Computed values

scheelite-type potassium tetraoxoruthenate(VII)
functional: r2SCAN meta-GGA
frequency of the softest optical mode at the Brillouin-zone center: 64 cm⁻¹
highest zone-centre vibrational wavenumber excluding the longitudinal-optical (LO) shift: 907 cm⁻¹

Al2Si2O5(OH)4 (P1)
functional: r2SCAN+rVV10
frequency of the softest optical mode at the Brillouin-zone center: 126 cm⁻¹
frequency of the highest optical mode at the Γ point (LO–TO splitting included): 3838 cm⁻¹